DFT results

LAK with a full core hole on r2SCAN geometries predicts that an O atom (neighbours Ga at 1.83 Å (which has 4 O), Ga at 1.93 Å (5 O), Ga at 1.99 Å (5 O); 2.71 Å from the defect) at an O vacancy (charge +2; the missing O was bonded to 1 In and 2 Ga; nearest metals In at 2.0 Å, Ga at 2.7 Å, Ga at 3.0 Å, Ga at 3.2 Å and Ga at 3.7 Å) in amorphous InGaZnO4 of low density (4.75 g/cm³) (1 eV broadening, energy scale calibrated to ZnO's measured peak) (remark: not checked against measurements; a learned potential made the glass; includes a lasting rearrangement of the glass) has an absolute height of the 1st of 4 peaks in the oxygen K-edge absorption spectrum of 1.15 Mb, a σ_abs at O K-edge peak 2 of 4 of 0.73 Mb, an O K-edge XAS peak height (absolute cross section, 3rd of 4 peaks) of 0.71 Mb and an oxygen K-edge X-ray absorption cross section at peak 4 of 4 of 0.42 Mb.